DFT results

- iridium nickel silicide IrNiSi (P4/nmm), (100) slab, 12.2 Å slab: r2SCAN+rVV10 calculated band-gap energy 0.00 eV
- potassium silver gold sulfide K2AgAuS2 (C2/m), (100) slab, 12.1 Å slab: HSE06 calculated band-gap energy 2.93 eV
- Hf-Ni-Sn compound Hf2Ni2Sn (P4_2/mnm), (100) slab, 14.0 Å slab: HISS calculated band-gap energy 0.00 eV
- ThSe2Cl2 (C2/m), ultrathin sheet, 1-layer: HSE12 calculated band-gap energy 3.27 eV